DFT results

We ran r2SCAN meta-GGA on an In atom (bonded to 5 O; 3.57 Å from the defect) at an O vacancy with one H 2.6 Å away (charge -1; as H on metal; the missing O was bonded to 1 In, 1 Ga and 2 Zn; the metals nearest to the vacant site are Ga at 1.6 Å, In at 1.7 Å, Zn at 2.2 Å, Zn at 2.3 Å and Zn at 3.6 Å) in a-InGaZnO (In:Ga:Zn = 2:1:1) (remark: such values missed their lab check, which had only other elements; a learned potential made the glass; metals trap two of the electrons, and in HSE06 such forms are almost never as stable as charge +1; the sign means little, as η is near 1) and found that its quadrupole coupling C_Q of ¹¹⁵In is -281 MHz and its field-gradient asymmetry η is 0.99.
When tantalum substituted on the Al sublattice at the symmetric (112)[1$\bar{1}$0] tilt grain boundary in θ-CuAl$_2$ (boundary loaded with 1.21 solute atoms per nm²) is calculated with r2SCAN + Landauer transport (remark: this method missed its lab check on pure metals' clean boundaries; may include another fault beside the boundary; a lower structure may exist; may not be converged), the specific resistance added to the clean boundary's is 0.301 fΩ m², the specific resistance is 0.889 fΩ m², the mean electron reflection probability is 46.9 % and the Landauer conductance per area is 0.5279 ×10¹⁵ S/m².
When an O atom (bonded to C; one of 3 alike) of intact adsorbed dicobalt hexacarbonyl tert-butylacetylene on hydroxylated monoclinic HfO2(-111), with 2.3 terminal OH and 2.3 bridging OH per nm² (coverage 0.76 per nm²) is calculated with r2SCAN ΔSCF on r2SCAN+rVV10 geometries (remark: not checked against measurements; less sure, as electrons probably drifted into a level that the hole pulls down), the core-level O 1s binding-energy shift (relative to O bonded to C in gaseous CCTBA) is -0.22 eV and the final-state (screening) part of the O 1s shift (relative to O bonded to C in gaseous CCTBA) is -0.86 eV.
We ran HSE06 hybrid DFT on a vacant Si site near the boundary between Si$_2$N$_2$O and a Si(001) substrate (0.9 Å into the Si from interface 2, at a site bonded to 1 N + 1 O + 2 Si) (remark: one site in one model; the carrier is trapped on other atoms nearby; this method missed its lab check) and found that its isotropic Si-29 hyperfine coupling of the atom with the most spin (charge state -1) is -439.6 MHz.